| Crystal | Symmetry | Theory | Result |
|---|---|---|---|
| cubic perovskite CsGeBr3 | - | CHGNet 0.3.0 (machine-learned potential) | average volume per atom 35.1 Å³/atom |
| rhombohedral SnPbTe2 | R-3m, No. 166 | MACE-MPA-0 (machine-learned potential) | softest optical mode frequency at q = 0 (negative if unstable) 25.62 cm-1 |